wurtzite AlN (P63mc), Zr on Al's site next to Zr on Al's site, charge -1, spin 1/2, about Cs symmetry, nucleus: Al with 4 N at 1.87 to 1.89 Å, 2.82 Å from the atom with the most spin, mean of 2 alike by HSE06 hybrid DFT => e²qQ/h of ²⁷Al -3.39 MHz, EFG asymmetry (V_xx − V_yy)/V_zz 0.34, Voronoi atomic spin population ρ 0.047 electrons, local p-channel spin population (PAW-sphere projection) 0.002 electrons, d-orbital spin population in the atom's PAW sphere 0.009 electrons
corundum (Al2O3), defect pair of Cl incorporated on the O sublattice and Hf incorporated on the Al sublattice (ClO–HfAl), charge +1, spin 1/2, about C1 symmetry, nucleus: Al with 5 O at 1.77 to 2.04 Å and 1 Cl at 2.13 Å, 4.06 Å from the atom with the most spin by HSE06 hybrid DFT => e²qQ/h of ²⁷Al -6.07 MHz, EFG asymmetry (V_xx − V_yy)/V_zz 0.86, Voronoi atomic spin population ρ 0.014 electrons, integrated s spin density inside the atomic PAW sphere 0.005 electrons, local p-channel spin population (PAW-sphere projection) 0.005 electrons, d-orbital spin population in the atom's PAW sphere 0.002 electrons